{"formula": "single Cu adatom on the Mo(110) surface alloy with 25 at.% Cr in the outermost layer", "xc": "r2SCAN+rVV10", "remark": "not checked against measurements; the added element's arrangement is assumed", "lowest hopping diffusion barrier [eV]": 0.317}